Computed values

- amorphous InGaZnO₄ quenched at 270 K/ps, In atom (bonded to 6 O at 2.12 to 2.22 Å), defect-free, quenched sample 6: r2SCAN meta-GGA (remark: such values missed their lab check, which had only other elements; a learned potential made the glass) nuclear quadrupole interaction constant C_Q(¹¹⁵In) -106 MHz, quadrupolar asymmetry 0.47